bare CoSi2(111), ending in a Si-Co-Si trilayer, surface Si atom (bonded to 3 Co and 2 Si, and to O of the adsorbate; level with the adsorbate-free surface's top heavy atom) beside reacted CF3COOH (split into OH (on Co and Si) and C2F3O (on Co and Si)), coverage 0.91 per nm² | r2SCAN+rVV10 (remark: other products may be lower) | shortest bond length Si-Co: 2.19 Å | longest bond length Si-Co: 2.33 Å | shortest bond length Si-Si: 2.58 Å | longest bond length Si-Si: 2.59 Å | bond length Si-O (to the adsorbate): 1.71 Å